Computed values

Calculations on LaEu2Be2Si4 [Amm2] with r2SCAN yield a bulk modulus B0 of 76 GPa.
With r2SCAN, we obtain for Eu4Bi2O [I4/mmm] a mean atomic volume of 29.6 Å3/atom.
Calculations on Tl2MnSiSe4 [I-42m] with HSE06 yield a theoretical minimum vertical gap between the valence and conduction bands of 1.19 eV.
Calculations on CsCuH2 [Fd-3m] with r2SCAN yield a density ρ of 5.08 g/cm^3, a signed distance to the hull of all other phases (positive above) of 48 meV per atom and an energy of cohesion of 2.43 eV/atom.